Dy2SbSe in Pmmn, (010) surface / r2SCAN / adsorption energy of whole NH3 in r2SCAN: -1.04 eV
Ga3AlN4(011) surface in Pm / r2SCAN / surface energy: 2.01 J/m²
Sc2CoP in Amm2 / r2SCAN / volume: 16.7 Å³ per atom
Li12Ag6In in R-3 / r2SCAN / volume: 16.6 Å³ per atom
Pb2TmSbO6 in R-3, (01-12) surface / r2SCAN (remark: 4f levels left out) / semilocal electron affinity: 2.00 eV / semilocal ionisation energy: 5.37 eV
Sc2InS in P6_3/mmc / r²SCAN, harmonic / lowest optical phonon at Γ (negative if imaginary) by r2SCAN: 64 cm⁻¹ / highest phonon at Γ without the LO shift by r2SCAN: 354 cm⁻¹ / lowest phonon among the waves that double the cell (negative if imaginary) by r2SCAN: 39 cm⁻¹ / most imaginary phonon (negative, or 0 if there is none) by r2SCAN: 0 cm⁻¹ / top of the phonon spectrum by r2SCAN: 370 cm⁻¹ / mean phonon frequency by r2SCAN: 198 cm⁻¹
Ba2HoCu2CoO7 in Pmmm, O self-interstitial (O_i) / r²SCAN+U (remark: 4f moments left out) / binding energy of one added O atom: 1.45 eV / volume that one added O atom takes up: 8.4 Å³ / change of the cell's net moment with one O atom added: 0.00 μB / size of the change of volume on adding one O atom: 8.35 Å³
Sr3MoO6 in R-3 / HSE06 / calculated least direct gap: 3.92 eV / calculated band gap with spin-orbit coupling: 3.91 eV
MnGa7Mo8O32 in Fmm2 / HSE06 / calculated band gap: 1.89 eV
CaPtCd2(112) surface in Cmcm / r2SCAN / surface energy: 0.83 J/m²
Ca2Hf3O8 in C2/m / HSE06 / volume: 14.2 Å³ per atom
TaNb4B6 in Cmmm / r2SCAN / calculated band gap: 0.00 eV
ScTa(AsO4)2(SO4) in Cc / r2SCAN / depth of the self-trapped electron's level: 2.07 eV / electron self-trapping energy: 0.97 eV
FeCo4Ga in C2/m, Si in an interstitial position (Si_i) / r2SCAN (remark: with the framework broken) / binding energy of one added Si atom: -2.95 eV
LiNi2O4 in Imma / r²SCAN+U+rVV10 / volume: 9.1 Å³ per atom
Mg3Co3(AsO4)4 in P-1 / r²SCAN+U / bulk modulus: 118 GPa